strontium silver oxide SrAgO₂ [#123] by r2SCAN+D3(BJ)-ATM => density of states within about 0.4 eV of the Fermi level 0.150 states/eV per atom
Hf6RhSn2 [P-62m] by DFT-PBEsol => density of states within about 0.4 eV of the Fermi level 0.817 states/eV per atom
intermetallic Co₂Al₅ [#194], Ti_{Al} center (next to 6 Al and 6 Co), 1 in 20 by r2SCAN+rVV10 => density of states within about 0.4 eV of the Fermi level 0.278 states/eV per atom
CaMg4Sn3 [P4/mmm], neutral Ca-on-Sn antisite (8-fold site), 32-atom cell by HSE12s => density of states within about 0.4 eV of the Fermi level 0.288 states/eV per atom